{"compound": "Fe₄Ni₄Rh₅", "space_group": "I4/m", "method": "DFT (r2SCAN)", "zz component of the Fe electric-field-gradient tensor in its principal axis system [×10²¹ V/m²]": -2.29, "iron electric field gradient (EFG) asymmetry parameter": 0.48, "zz component of the Ni electric-field-gradient tensor in its principal axis system [×10²¹ V/m²]": -1.45, "nickel electric field gradient (EFG) asymmetry parameter": 0.70, "size of the Ni NMR quadrupolar coupling CQ [MHz]": 5.68, "highest ν_NQR(Ni) [MHz]": 3.07}
{"compound": "ordered Cs₀.₅Rb₀.₅CuF₄", "space_group": "I4̄", "method": "DFT (r2SCAN)", "Bader partial charge averaged over Cs sites [e]": 0.94, "Bader partial charge averaged over Rb sites [e]": 0.93, "Bader partial charge averaged over Cu sites [e]": 1.57, "Bader partial charge averaged over F sites [e]": -0.63}
{"compound": "Pt₅Cu₆Au", "space_group": "Cmmm", "method": "DFT (r2SCAN)", "Bader partial charge averaged over Pt sites [e]": -0.42, "Bader partial charge averaged over Cu sites [e]": 0.40, "Bader partial charge averaged over Au sites [e]": -0.30}
{"compound": "CaAg₃Fe₄O₁₂", "space_group": "Im3̄", "method": "r2SCAN+U", "largest local spin moment inside an integration sphere [Bohr magnetons]": 3.84, "average spin splitting in the highest 1 eV of occupied states [eV]": 0.024, "average spin splitting in the lowest 1 eV of unoccupied states [eV]": 0.055, "maximum current spin polarization [%]": 5, "energy of the lowest competing magnetic order relative to the lowest altermagnetic order [meV per magnetic atom]": -3.8}